the scandium indium bismuth oxide Sc₄InBiO in Cmcm was studied in r2SCAN, where its density of electronic states at εF equals 0.48 per eV per atom.

Cs2MoBr5Cl in Fmm2 was studied in r2SCAN+U+rVV10, where its energy above the convex hull equals 2 meV atom⁻¹ and its ρ equals 4.43 g/cm^3.

Within r2SCAN, the Hf-Co-Ir compound Hf₃Co₂Ir in P4/mmm is found to have a CIE 1976 lightness of 71, a CIELAB a* of 1, a CIE 1976 b* coordinate of -4 and a chroma (C*ab) of 4.

Within HSE06, the barium indium tin telluride Ba₂InSnTe₅ in Cmc2₁ is found to have a theoretical E_gap with SO coupling of 0.00 eV.

Within r2SCAN, Ta8Nb2Au in C2/m is found to have a hyperbolic window width of 0.00 eV and an average interband dielectric loss factor ε″ over the 800–2500 nm band of 59.

Within r2SCAN, the Mg-Ta-Pd compound Mg₄TaPd₁₅ in P4/mmm is found to have a ratio of absorption cross-section to particle volume for a small sphere suspended in water at wavelengths of 400 to 700 nm of 15 μm²/μm³ and a ratio of absorption cross-section to particle volume for a small sphere suspended in water at wavelengths of 700 to 1350 nm of 5.4 μm²/μm³.

Within r2SCAN, the Sr-Ag-In compound Sr₂AgIn₈ in P4/mmm is found to have a formation energy from the elements of -0.3 eV/atom.

Within r2SCAN, the Sr-La-Rh compound SrLa₃Rh₈ in R3m is found to have a wavelength at the reflectance minimum of 480 nm and a reflectance at the dip minimum of 49 %.

the hafnium titanium phosphide Hf₂Ti₃P₂ in C2/m was studied in r2SCAN, where its formation energy from the elements equals -1.0 eV/atom.

the La-Rh-Zn compound La₂RhZn₆ in P-3m1 was studied in r2SCAN, where its ratio of absorption cross-section to particle volume for a small sphere suspended in water at wavelengths of 400 to 700 nm equals 17 μm²/μm³ and its ratio of absorption cross-section to particle volume for a small sphere suspended in water at wavelengths of 700 to 1350 nm equals 4.4 μm²/μm³.

the barium lead bromide BaPbBr₄ in P4/mmm was studied in r2SCAN+rVV10, where its formation energy from the elements equals -1.8 eV/atom.

Within r2SCAN, the mercury zinc sulfide HgZnS₂ in Pmc2₁ is found to have a single-crystal elastic constant C44 of 20.1 GPa, a single-crystal elastic constant C55 of 19.4 GPa and a single-crystal elastic constant C66 of 20.2 GPa.

Within r2SCAN, the Y-Ni-In compound Y₃Ni₄In₂ in C2/m (remark: metallic, and in good metals electrons carry most of the heat) is found to have a K/μ of 2.78, a longitudinal speed of sound of 4.43 km s⁻¹, a vt of 2.19 km s⁻¹, an average speed of sound of 2.45 km s⁻¹, a Debye temperature of 272 K and a κ_min of 0.68 W/(m·K).

the barium zirconium titanium sulfide Ba₂ZrTiS₆ in R-3m was studied in r2SCAN, where its basal-plane hole effective mass equals 0.62 mₑ and its mh* (∥ c) equals 1.5 mₑ.

Within r2SCAN shifted to the HSE06 gap, Ca₄SbPO in I4mm is found to have a refractive index at 589 nm (E ⊥ c) of 3.21 and a refractive index nc at 589 nm of 2.89.

ScRh8 in I4/mmm was studied in r2SCAN, where its plasma energy equals 4.25 eV, its Fermi velocity vF (rms) equals 2.90 ×10⁵ m/s, its figure of merit ρ0λ equals 9.03 ×10⁻¹⁶ Ω m², its smallest principal plasma frequency equals 3.90 eV, its max. plasma freq. equals 4.88 eV and its product of bulk resistivity and mean free path (ρ0λ) along the optimal axis equals 7.05 ×10⁻¹⁶ Ω m².

the La-Ir-In compound LaIrIn₄ in Cmcm was studied in r2SCAN, where its number of 5d electrons per lanthanum atom in filled states equals 2.2, its centre of gravity of the occupied La 5d states with respect to the Fermi energy equals -2.30 eV, its number of 4f electrons per lanthanum atom in filled states equals 0.2, its centre of gravity of the occupied La 4f states with respect to the Fermi energy equals -1.41 eV, its number of 5d electrons per iridium atom in filled states equals 8.1 and its centre of gravity of the occupied Ir 5d states with respect to the Fermi energy equals -2.44 eV.

Within r2SCAN+rVV10, the bismuth tin telluride BiSn₄Te₃ in I4/mmm is found to have a N_6s(EF) of Bi in states/(eV·Bi atom) of 0.046, a N_6p(EF) of Bi in states/(eV·Bi atom) of 0.88, a N_5s(EF) of Sn in states/(eV·Sn atom) of 0.15, a N_5p(EF) of Sn in states/(eV·Sn atom) of 0.21, a N_5s(EF) of Te in states/(eV·Te atom) of 0.020 and a N_5p(EF) of Te in states/(eV·Te atom) of 0.28.

K3La(PO4)2 in P21/m was studied in r2SCAN, where its number of 3p electrons per phosphorus atom in filled states equals 1.1, its barycentre of the filled part of the P 3p band referenced to the valence band edge Ev equals -4.68 eV, its number of 2p electrons per oxygen atom in filled states equals 5.0 and its barycentre of the filled part of the O 2p band referenced to the valence band edge Ev equals -2.36 eV.

Within r2SCAN+rVV10, C₁₂H₁₁IN₂O in P-1 is found to have a number of 2p electrons per nitrogen atom in filled states of 3.6, a barycentre of the filled part of the N 2p band referenced to the valence band edge Ev of -4.80 eV, a number of 5p electrons per iodine atom in filled states of 5.0 and a barycentre of the filled part of the I 5p band referenced to the valence band edge Ev of -1.57 eV.

ScIr2Al in P4/mmm was studied in r2SCAN, where its EFG tensor eigenvalue Vzz for Sc equals 0.94 ×10²¹ V/m², its electric field gradient asymmetry η at the scandium nucleus equals 0.00, its Sc quadrupolar coupling constant CQ (absolute value) equals 5.01 MHz, its highest ν_NQR(Sc) equals 1.07 MHz, its EFG tensor eigenvalue Vzz for Al equals -0.93 ×10²¹ V/m² and its electric field gradient asymmetry η at the aluminum nucleus equals 0.00.

the strontium lead uranium oxide SrPb₂UO₈ in Cmmm was studied in r2SCAN, where its energy above the convex hull equals 112 meV atom⁻¹, its crystal binding energy relative to isolated atoms equals 5.06 eV/atom, its ρ equals 7.81 g/cm^3 and its E_form (SOC) equals -2.073 eV/atom.

TlC₄O₂F₂ in P-1 was studied in r2SCAN, where its K/μ equals 2.78, its longitudinal speed of sound equals 2.65 km s⁻¹, its vt equals 1.31 km s⁻¹, its average speed of sound equals 1.47 km s⁻¹, its Debye temperature equals 184 K and its κ_min equals 0.52 W/(m·K).

the tantalum cobalt silicide TaCoSi in P2₁/m was studied in r2SCAN, where its density of electronic states at εF equals 0.33 per eV per atom.